CsSnSe3 [P-1], antimony at the selenium position (Sb(Se)), crystallographic site 2i, (x, y, z) = (0.19, 0.62, 0.61)
functional: r2SCAN+rVV10 with HSE06 band edges
zero phonon line (hole capture at charge -1): 1.47 eV
relaxation energy (hole capture at charge -1): 0.32 eV
mean phonon energy (hole capture at charge -1): 18 meV
lower bound on the Huang Rhys factor (hole capture at charge -1): 17.6
classical barrier to nonradiative capture (hole capture at charge -1): 1.05 eV
emission peak if radiative (hole capture at charge -1): 1.15 eV

hexagonal boron nitride, boron–beryllium defect pair (B(N)–Be(B))
functional: PBE0
remark: B_N–Be_B(+1) may not be converged; B_N(+1) may not be converged
binding energy (positive if they attract) (B_N(+1) + Be_B(0) → B_N–Be_B(+1)): 3.49 eV

Pt3Ge0.75Ga0.25 [I4/mcm], disordered solid solution
functional: r²SCAN
remark: The cell didn't keep the structure that is given, since the atoms of one kind of site moved 0.19 Å together, so its values are those of a distorted form
formation energy: -0.4 eV per atom

Cu0.25Ag0.75InSe2 [I-42d], disordered solid solution
functional: r2SCAN+rVV10
volume: 27 Å³ per atom

beta-germanium diselenide, fluorine at the selenium position (F(Se)), Wyck. 4e, frac. coords [0.23, 0.12, 0.9]
functional: r2SCAN+rVV10 with HSE06 band edges
transition level above valence band (0/-1): 1.34 eV
transition level below conduction band (0/-1): 1.09 eV

Ba5Au2In [I4/mcm]
functional: r²SCAN
magnetisation: 0.013 T
spin polarisation at Fermi level: 19 %

tetragonal strontium titanate, strontium self-interstitial (Sr(i))
functional: HSE06
remark: By its imaginary polar vibration the perfect crystal would distort at 0 K, and these numbers are for the undistorted form
transition level above valence band (+2/+1): 3.39 eV
transition level below conduction band (+2/+1): 0.00 eV
transition level above valence band (+1/0): 3.39 eV
transition level below conduction band (+1/0): 0.00 eV

cubic diamond (carbon), beryllium–vacancy pair (Be(C)–Va(C))
functional: HSE06
transition level above valence band (+1/0): 0.05 eV
transition level below conduction band (+1/0): 5.25 eV
transition level above valence band (0/-1): 1.98 eV
transition level below conduction band (0/-1): 3.32 eV
transition level above valence band (-1/-2): 2.67 eV
transition level below conduction band (-1/-2): 2.64 eV